compound	symmetry	method	result
P4S3	#62	r²SCAN+rVV10	C11 21.1 GPa; C12 5.6 GPa; C13 7.6 GPa; C22 18.5 GPa; C23 5.4 GPa; C33 19.6 GPa
LaIrF7 (lanthanum iridium fluoride)	#14	r2SCAN	C46 -19.8 GPa
Pr3AsS5Cl2	#9	r2SCAN	C44 30.7 GPa; C55 26.5 GPa; C66 16.7 GPa; C15 0.6 GPa; C25 -4.0 GPa; C35 4.1 GPa
Zr3Se (zirconium selenide)	#82	r2SCAN	C11 188 GPa; C12 85.2 GPa; C13 72.7 GPa; C33 215 GPa; C44 45.1 GPa; C66 62.1 GPa
Ag2HgSiTe3Se	#8	r²SCAN+rVV10	C11 45.0 GPa; C12 29.8 GPa; C13 36.4 GPa; C22 62.1 GPa; C23 30.4 GPa; C33 45.8 GPa
potassium Kurrol's salt (KPO3)	P21/c	r2SCAN	C44 15.5 GPa; C55 16.4 GPa; C66 20.6 GPa; C15 3.2 GPa; C25 4.2 GPa; C35 -1.9 GPa
CaLa2CrO6 (calcium lanthanum chromium oxide)	#2	r²SCAN+U	C24 -18.0 GPa; C25 -0.3 GPa; C26 -26.2 GPa; C34 -8.0 GPa; C35 -33.9 GPa; C36 -3.3 GPa
ZrV2Te6 (zirconium vanadium telluride)	#12	r²SCAN+rVV10	C11 43.0 GPa; C12 22.1 GPa; C13 18.5 GPa; C22 70.5 GPa; C23 16.1 GPa; C33 63.5 GPa
MgCo4(P2O7)4	P1	r²SCAN+U	C24 2.0 GPa; C25 6.8 GPa; C26 10.4 GPa; C34 8.3 GPa; C35 12.2 GPa; C36 10.3 GPa
Pt2Mo-type MoNi2	Immm	r2SCAN	C11 413 GPa; C12 221 GPa; C13 125 GPa; C22 335 GPa; C23 211 GPa; C33 449 GPa
Eu2O2(SO4)	#15	r2SCAN	C46 -2.9 GPa
C14H14CdN2O5	#2	r²SCAN+rVV10	C24 -14.7 GPa; C25 -6.6 GPa; C26 -1.0 GPa; C34 -13.0 GPa; C35 -4.2 GPa; C36 1.5 GPa
Sc-Pd-Pt-Zn compound ScPdPtZn	#119	r2SCAN	C11 197 GPa; C12 129 GPa; C13 137 GPa; C33 205 GPa; C44 77.4 GPa; C66 92.0 GPa
PdCuZn2	P4/mmm	r2SCAN	C11 148 GPa; C12 148 GPa; C13 140 GPa; C33 161 GPa; C44 88.1 GPa; C66 88.7 GPa
ZnGa3ON3	#1	r2SCAN	C11 312 GPa; C12 133 GPa; C13 93.5 GPa; C22 310 GPa; C23 94.2 GPa; C33 313 GPa
ZnInGaSeS3	P1	r2SCAN	C24 -3.2 GPa; C25 0.0 GPa; C26 0.5 GPa; C34 -2.7 GPa; C35 -2.5 GPa; C36 -0.2 GPa